Simulation summary

corundum (Al2O3), Y-for-Al substitution adjacent to an interstitial H atom (Y_{Al}–H_{i}), charge 0, spin 1/2, about C1 symmetry, nucleus: O with 3 Al at 1.87 to 1.94 Å, 1 H at 2.03 Å and 1 Y at 2.29 Å, 2.03 Å from the atom with the most spin
functional: r²SCAN on HSE06 geometries
remark: this charge is never the stable one
quadrupolar coupling constant χ of oxygen-17: 2.81 MHz
∫(ρ↑ − ρ↓) dV over the atom's Voronoi cell: 0.067 electrons

rutile GeO2 in P42/mnm, Os-for-Ge substitution (Os_{Ge}), charge +1, spin 3/2, about D2h symmetry, nucleus: O with 2 Ge at 1.90 to 1.95 Å and 1 Os at 1.93 Å, 1.93 Å from the atom with the most spin, mean of 4 alike
functional: r²SCAN on HSE06 geometries
remark: the ground state is unsure
quadrupolar coupling constant χ of oxygen-17: 6.41 MHz
∫(ρ↑ − ρ↓) dV over the atom's Voronoi cell: 0.153 electrons

HfZrO4 in Pc, C-for-O substitution adjacent to a Ti-for-Hf substitution (C_{O}–Ti_{Hf}), polar orthorhombic phase, Hf and Zr in alternate (001) planes, charge +1, spin 1/2, on the O site with 2 Hf and 1 Zr at a mean 2.11 Å, about C1 symmetry, nucleus: O with 2 Hf at 2.12 to 2.24 Å and 2 Zr at 2.15 to 2.24 Å, 4.75 Å from the atom with the most spin
functional: r²SCAN on HSE06 geometries
remark: this charge is never the stable one
quadrupolar coupling constant χ of oxygen-17: -1.47 MHz
∫(ρ↑ − ρ↓) dV over the atom's Voronoi cell: 0.009 electrons

monoclinic ZrO2 in P21/c, Nb on Zr's site next to interstitial F, charge -2, spin 1, about C1 symmetry, nucleus: O with 2 Zr at 2.01 to 2.03 Å and 1 Nb at 2.10 Å, 2.1 Å from the atom with the most spin
functional: DFT-HSE06
remark: the sign means little, as η is near 1
quadrupolar coupling constant χ of oxygen-17: 1.73 MHz
ηQ: 0.96

monoclinic Ga2O3, Al-for-Ga substitution adjacent to a Ti-for-Ga substitution (Al_{Ga}–Ti_{Ga}), charge 0, spin 1/2, on the Ga site with 6 O at a mean 2.00 Å and the Ga site with 6 O at a mean 2.00 Å, about C1 symmetry, nucleus: O with 2 Ga at 1.82 to 1.93 Å and 1 Ti at 2.01 Å, 2.01 Å from the atom with the most spin
functional: DD-PBE0 on HSE06 geometries
remark: the sign means little, as η is near 1
quadrupolar coupling constant χ of oxygen-17: -3.87 MHz

HfO2 in Pca21, W on Hf's site, charge -1, spin 3/2, about C1 symmetry, nucleus: O with 2 Hf at 2.01 to 2.11 Å and 1 W at 2.07 Å, 2.07 Å from the atom with the most spin
functional: DD-PBE0 on HSE06 geometries
remark: the electron may be partly the host's own; the sign means little, as η is near 1
quadrupolar coupling constant χ of oxygen-17: -2.33 MHz

HfSiO4 in I41/amd, F-for-O substitution adjacent to an interstitial H atom (F_{O}–H_{i}), charge +1, spin 1/2, about C1 symmetry, nucleus: O with 1 Si at 1.60 Å and 2 Hf at 2.20 to 2.24 Å, 2.61 Å from the atom with the most spin
functional: r²SCAN on HSE06 geometries
remark: this charge is never the stable one
quadrupolar coupling constant χ of oxygen-17: 3.18 MHz
∫(ρ↑ − ρ↓) dV over the atom's Voronoi cell: 0.021 electrons

tetragonal SrTiO3 in I4/mcm, Co on Ti's site, charge -1, spin 2, about C1 symmetry, nucleus: O with 1 Co at 1.85 Å, 1 Ti at 2.05 Å and 3 Sr at 2.64 to 2.78 Å, 1.85 Å from the atom with the most spin
functional: r²SCAN on HSE06 geometries
remark: the ground state is unsure; some of the distortion may be the host's own
quadrupolar coupling constant χ of oxygen-17: -1.81 MHz
∫(ρ↑ − ρ↓) dV over the atom's Voronoi cell: 0.311 electrons

rutile SnO2, Ga-for-Sn substitution adjacent to a Nb-for-Sn substitution (Ga_{Sn}–Nb_{Sn}), charge +1, spin 1/2, about Cs symmetry, nucleus: O with 1 Ga at 2.17 Å and 2 Sn at 2.19 to 2.21 Å, with the most spin
functional: r²SCAN on HSE06 geometries
quadrupolar coupling constant χ of oxygen-17: -9.41 MHz
∫(ρ↑ − ρ↓) dV over the atom's Voronoi cell: 0.727 electrons

anatase TiO2 in I41/amd, Cr on Ti's site, charge 0, spin 1, about C2v symmetry, nucleus: O with 2 Ti at 1.88 to 1.89 Å and 1 Cr at 2.06 Å, 2.06 Å from the atom with the most spin
functional: r²SCAN on HSE06 geometries
quadrupolar coupling constant χ of oxygen-17: 1.58 MHz
∫(ρ↑ − ρ↓) dV over the atom's Voronoi cell: 0.008 electrons

low quartz (SiO2), N-for-O substitution adjacent to an interstitial Na atom (N_{O}–Na_{i}), charge -1, spin 1/2, about C1 symmetry, nucleus: O with 2 Si at 1.60 to 1.66 Å, 1.66 Å from the atom with the most spin
functional: r²SCAN on HSE06 geometries
remark: this charge is never the stable one
quadrupolar coupling constant χ of oxygen-17: -5.15 MHz
∫(ρ↑ − ρ↓) dV over the atom's Voronoi cell: 0.031 electrons